PbZn$_{2}$SnTe$_{4}$ [Pmmm, no. 47] was studied in r2SCAN, where its E$_{form}$ equals -0.22 eV per atom. Within rVV10, C$_{10}$H$_{10}$O$_{4}$S$_{2}$ [P$\bar{1}$, no. 2] (remark: doubtful) is found to have a conduction-band effective mass of 2.36 m0. CB$_{4}$Cl$_{6}$O [R3m, no. 160] (shear strain of +4.5% between the [11$\bar{2}$0] and [0001] directions) was studied in HSE06+D3 (remark: doubtful: two programs disagree under rVV10), where its conduction-band effective mass equals 2.66 m0. Within PBEsol+SOC, Fe$_{3}$Cu [Pm$\bar{3}$m, no. 221] is found to have a density of states within about 0.2 eV of the Fermi energy of 1.020 states/eV per atom, a maximum site-projected spin moment of 1.986 μ_B and a maximum absolute site-resolved orbital moment m$_{orb}$ of 0.044 μ_B. CsOsF$_{6}$ [R$\bar{3}$m, no. 166] (+0.5% uniaxial strain parallel to [1$\bar{1}$00]) was studied in SevenNet-l3i5 (machine-learned potential), where its strain energy equals 0.041 meV/atom and its σ$_{uniaxial}$ (tensile > 0) equals 0.132 GPa. alpha′-Ga$_{2}$S$_{3}$ [Cc, no. 9] was studied in PBEsol, where its conduction-band effective mass equals 0.22 m0. Within LDA, AgGaGeSe4 [I-4] is found to have a mean atomic volume of 23.4 Å³ per atom. Within r2SCAN, Ca$_{2}$PtO$_{4}$ [Cmmm, no. 65] (3 GPa) is found to have a conduction-band effective mass of 1.22 m0. Within LDA, RbNiO$_{6}$I [P312, no. 149] (6 GPa) is found to have a mean atomic volume of 13.7 Å³ per atom. C2H7NS [Cc] (at 1.5 GPa) was studied in HSE06+D3, where its conduction-band effective mass equals 1.32 m0. Zr$_{2}$HgAl [I4/mmm, no. 139] was studied in RPA@r2SCAN, where its structural energy difference relative to the P4/mmm form equals 33.48 meV/atom. Rb$_{3}$ClBr$_{2}$ [P$\bar{3}$m1, no. 164] was studied in evGW0@r2SCAN, where its computed smallest direct gap equals 7.594 eV. Ti3Pt2NiSi3 [Imm2] was studied in SCAN, where its conduction-band effective mass equals 1.49 m0. Zn$_{3}$V$_{2}$O$_{8}$ [R$\bar{3}$m, no. 166] (biaxial ε$_{∥}$ = -1%, (0001) plane) was studied in r2SCAN, where its strain energy equals 1.537 meV/atom and its average in-plane stress (σ$_{xx}$ + σ$_{yy}$)/2 (tensile > 0) equals -2.262 GPa. Zr$_{4}$Pt$_{4}$SiGe$_{3}$ [Pm, no. 6] was studied in PET-OMAD-S (machine-learned potential) (remark: without LO-TO splitting), where its highest optical phonon frequency at Γ equals 359 1/cm. MgNi8 [I4/mmm] was studied in r2SCAN, where its computed electronic band gap equals 0.00 eV. TiNi$_{2}$Zn [P4/mmm, no. 123] was studied in rVV10, where its elastic-constant Debye temperature T$_{D}$ equals 357.5 K. CrNiF$_{6}$ [R$\bar{3}$, no. 148] (-3% equibiaxial strain in (0001), other strain components zero) was studied in HSE06, where its net spin moment equals 0.00 μB/atom. Ni2Gd [Fd-3m] was studied in PBEsol, where its E$_{form}$ equals -0.44 eV per atom. Ti$_{6}$CrSb$_{2}$ [Amm2, no. 38] (6 GPa) was studied in PBEsol, where its maximum distance from Cr to its first-shell neighbors equals 2.405 Å and its volumetric change equals -4.304 %. In$_{3}$GaAl$_{2}$N$_{6}$ [P1, no. 1] was studied in PET-MAD-S 1.6 (machine-learned potential), where its modulus of rigidity (Hill average) equals 84.04 GPa, its modulus of elasticity (Hill average) equals 215.8 GPa, its highest phonon frequency at q = 0 for the cell used in the calculation equals 722.0 1/cm, its total energy minus that of the Pm configuration in which 50% of pairs are unlike equals 0.043 meV/atom, its VRH Poisson's ratio equals 0.284 and its Vickers hardness (empirical model) equals 12.69 GPa. Cr$_{3}$Zn$_{3}$O$_{8}$ [R$\bar{3}$m, no. 166] (120° spin structure) was studied in LDA, where its maximum site-projected spin moment equals 2.063 μ_B. Within EV93, YGaH$_{4}$F$_{2}$ [I4/mmm, no. 139] is found to have a computed electronic band gap of 2.74 eV. Sc$_{2}$CrNi$_{9}$ [P4/mmm, no. 123] was studied in vdW-DF2, where its net spin moment equals 0.09 μB/atom. CH3PbNO [Pnma] was studied in HSE06+D3(BJ), where its computed electronic band gap equals 4.72 eV. Within r2SCAN, Pb$_{4}$SbAsBr$_{2}$ [I$\bar{4}$m2, no. 119] (biaxial ε$_{∥}$ = +4.5%, (001) plane) is found to have a mean atomic volume of 35.3 Å³ per atom. Within PBEsol, PbSnCdSe3 [I4mm] is found to have a density of states within about 0.2 eV of the Fermi energy of 0.078 states/eV per atom. Within LDA, MgPb$_{3}$Sn$_{2}$Se$_{6}$ [P3m1, no. 156] (-1% uniaxial strain parallel to [11$\bar{2}$0]) is found to have a mean atomic volume of 25.4 Å³ per atom. MoSnPtTe6 [Cm] was studied in r2SCAN, where its mean distance d$_{avg}$ of the 6 nearest atoms from the Mo site equals 2.752 Å. Within LDA, La$_{2}$NiSb [Pnma, no. 62] is found to have a computed electronic band gap of 0.00 eV. Within HSE06, Cu2SiSe3 [Cc] (+1.5% biaxial strain in the (100) plane) is found to have a computed smallest direct gap of 1.322 eV and a median energy of optical transitions of 4.769 eV. Within HISS, LaY$_{2}$O$_{4}$ [Cmcm, no. 63] (+1.5% equibiaxial strain in (001), other strain components zero) (remark: doubtful: the average over energy may be far from the value at the Fermi level itself, and can even change the other way) is found to have a density of states within about 0.4 eV of the Fermi energy of 0.136 states/eV per atom.